DFT results

* La2O3Te (Cmm2): HSE calculated energy band gap 2.66 eV
* NH4FeF4 (I-4c2): r²SCAN calculated energy band gap 2.52 eV
* VCsOS2 (Pbcm): GGA-PBE ΔE_f -1.42 eV/atom
* Co3MgNa2O8 (C2/m): r2SCAN+U volumetric mass density 4.05 g/cc, energy relative to the most stable decomposition products 49 meV/atom
* Be2CaN2 (P-3m1): HSE06, on the structure from HSE06 high-frequency dielectric constant (HSE06) 4.94
* cubic perovskite potassium vanadium trifluoride: r2SCAN+U+rVV10 volumetric mass density 3.50 g/cc, energy relative to the most stable decomposition products -24 meV/atom
* ReMn3N4 (P-43m): r²SCAN (remark: the magnetic order is undecided) maximum on-site magnetic moment 3.52 Bohr magnetons, saturation magnetization 0.00 T, absolute DOS spin polarization at E_F 0.0 %
* NaMgF3 (P213), start: r²SCAN: G0W0 from r2SCAN smallest vertical quasi-particle gap at the G₀W₀ level with an r²SCAN reference 11.72 eV, energy of the minimum direct gap above E_g in r²SCAN-based G₀W₀ 0.10 eV
* manganese(II) fluoride (P-3m1): r2SCAN+U calculated energy band gap 3.28 eV [expt.: MnF2 (rutile, P42/mnm): band gap = 9.0 eV]
* KNaPbBr4 (Imma): r²SCAN volumetric mass density 3.65 g/cc, energy relative to the most stable decomposition products 48 meV/atom, atomization energy per atom 2.94 eV/atom
* AgSe2Cl6 (P-1): r2SCAN+rVV10 volume 27.1 Å³ per atom
* SnCsF5 (P4/mmm): G0W0 with spin-orbit coupling calculated energy band gap 9.69 eV
* VTl2Br2Cl4 (Fmmm): r2SCAN+rVV10 maximum on-site magnetic moment 0.94 Bohr magnetons, saturation magnetization 0.00 T, energy gain of the FM state over the most stable alternative spin configuration -1 meV per magnetic atom
* AuPtGd (Pnma): r²SCAN volumetric mass density 14.58 g/cc, energy relative to the most stable decomposition products 2 meV/atom, atomization energy per atom 5.38 eV/atom, density of states at the Fermi level 0.38 per eV per atom
* LiSnBr3 (R-3c): r2SCAN+rVV10 ΔE_f -1.12 eV/atom
* Mn3B4 (Immm): GGA-PBE ΔE_f -0.40 eV/atom [expt.: formation enthalpy = -236.4 kJ/mol (orthorhombic, 298 K)]